Computed values

Task: estimate the SevenNet-0 (machine-learned potential) result for Cs4RbAuO2S (space group P4/mmm).
Answer: bulk modulus 19 GPa

Q: What does r²SCAN give for ZrMnPd6 (space group P4/mmm)?
A: The density of states within about 0.2 eV of the Fermi level is 0.531 states/eV per atom, the spin polarisation near the Fermi level is -7.71 %, the shear modulus (Hill average) is 66.35 GPa, the Young's modulus (Hill average) is 176.3 GPa, the elastic constant C11 is 276.5 GPa and the elastic constant C12 is 90.65 GPa.

Q: What does GLLB-SC give for Li2BeSnSe4 (space group I-4)?
A: The calculated smallest direct gap is 3.338 eV.

Task: estimate the LDA result for KRb3I4 (space group Cmmm).
Answer: energy of formation -1.78 eV per atom

Q: What does vdW-DF-cx give for C6Cl4S4 (space group P2_1/c) (+2.4% uniaxial deformation along [001], cell otherwise fixed)?
A: The calculated smallest direct gap is 1.036 eV.

Q: What does r²SCAN give for Mg3HgS2Se2 (space group R3m)?
A: The calculated smallest direct gap is 1.565 eV.

Task: estimate the vdW-DF-cx result for SrAsH (space group R3m) (-0.75% isotropic strain within the (0001) plane).
Answer: mean electron mass 0.33 electron masses

Q: What does mTASK give for Cs2LiCrH6 (space group P-3m1)?
A: The calculated band gap is 4.43 eV.

Q: What does PBEsol give for Sn3Si4C2Ge5 (space group R3m)?
A: The volume is 20.6 Å³ per atom.

Q: What does r2SCAN+rVV10 give for ordered Tl2S0.5Se0.5 (space group C2/m) (-2.4% isotropic strain within the (010) plane)?
A: The lattice constant a is 13.33 Å, the lattice constant b is 4.400 Å, the lattice constant c is 7.293 Å, the density is 8.609 g/cm³, the mean distance to the nearest neighbour is 2.909 Å and the shortest distance from S to its first shell of neighbours is 2.856 Å.

Task: estimate the PET-OMat-S (machine-learned potential) result for BiTaSe4 (space group C2/m) (remark: doubtful: it includes the strain energy of another functional's geometry).
Answer: energy of formation -0.50 eV per atom

Q: What does PBEsol give for FeCo3Al2 (space group P4/mmm) (+1% uniaxial strain along [001], other dimensions held)?
A: The mean distance to the nearest neighbour is 2.437 Å, the shortest distance from Al to its first shell of neighbours is 2.458 Å and the longest distance from Al to its first shell of neighbours is 2.479 Å.

Task: estimate the r²SCAN result for InPd4BiSb2 (space group Cm) (Cm order).
Answer: volume 20.9 Å³ per atom

Task: estimate the WC result for Fe3Te4 (space group C2/m) (remark: not the ground state).
Answer: density of states within about 0.2 eV of the Fermi level 0.795 states/eV per atom, spin polarisation near the Fermi level -7.87 % and largest spin moment on one atom 2.004 μB

Q: What does SG4 give for BaCaRh4In2 (space group P2/m) (remark: doubtful: it includes the strain energy of another functional's geometry)?
A: The energy of formation is -0.21 eV per atom.

Q: What does PBEsol give for V5Ge (space group P-62m)?
A: The lowest optical phonon at the zone centre (negative if imaginary) is -74.62 cm⁻¹.